| crystal | system | method | remark | result |
|---|---|---|---|---|
| a free-standing (111) film of 5 cation layers cut from monoclinic (P21/c) ZrO2 | with 4 H2O taken up on each face per 49 Å² cell | r2SCAN+rVV10 | not checked against measurements | interlayer separation Δz between cation planes 1 and 2 (plane 1 at the surface, two-face average) 2.846 Å; interlayer separation Δz between cation planes 2 and 3 (plane 1 at the surface, two-face average) 2.845 Å |
| isolated slab with 6 metal-atom layers built from bulk P42/nmc HfO2 in the (110) orientation | HF adsorbed on both surfaces at 2 per 26 Å² each, indexed to lattice parameters 3.6, 3.6 and 5.2 Å | r2SCAN+rVV10 | not checked against measurements; it may have no barrier to the lower form; only metastable | interlayer separation Δz between cation planes 1 and 2 (plane 1 at the surface, two-face average) 2.529 Å; interlayer separation Δz between cation planes 2 and 3 (plane 1 at the surface, two-face average) 2.516 Å; interlayer separation Δz between cation planes 3 and 4 (plane 1 at the surface, two-face average) 2.525 Å |
| a free-standing (-111) film of 6 cation layers cut from monoclinic (P21/c) Hf0.5Zr0.5O2 | Hf and Zr in alternate planes, 2×1 cell, bare | r2SCAN+rVV10 | not checked against measurements | interlayer separation Δz between cation planes 1 and 2 (plane 1 at the surface, two-face average) 3.163 Å; interlayer separation Δz between cation planes 2 and 3 (plane 1 at the surface, two-face average) 3.152 Å; interlayer separation Δz between cation planes 3 and 4 (plane 1 at the surface, two-face average) 3.152 Å |